Calculated properties

hydroxylated monoclinic HfO2(-111), with 2.3 terminal OH and 2.3 bridging OH per nm², Hf atom (in C5H5Hf; bonded to 5 C, and to 3 O of the surface) of the adsorbed product of the step O-H* + (O)2Hf(C5H5)(NMe2)* → (O)3Hf(C5H5)* + HNMe2 (earlier: HfCp(NMe2)3 binds at O-H and loses NMe2 as HNMe2, then the grafted group loses NMe2 as HNMe2 to another O-H), coverage 0.76 per nm² by PBEsol ΔSCF on r2SCAN+rVV10 geometries (remark: its lab check passed, but had no case like this; the product may have lower forms; less sure for a transition metal in a compound) -> Hf 4f7/2 binding energy shift relative to the substrate peak -0.03 eV